Simulation summary

Cu5InTe (space group P4/mmm); PBEsol; heat of formation 0.09 eV atom⁻¹
cubic Ir-In compound Ir3In (space group #221); LDA (remark: doubtful); average v_F 3.233 10⁵ m/s
monoclinic indium aluminum gallium selenide InAlGa2Se6 (space group #8); MACE-MPA-0+D3(BJ) (machine-learned potential); heat of formation -0.60 eV atom⁻¹
rhombohedral indium gallium aluminum nitride InGaAl3N5 (space group #160), -1.5% (0001) biaxial strain; CAM-B3LYP (remark: doubtful: the k-mesh, or the interpolation on it, may be too coarse); theoretical E_g 6.43 eV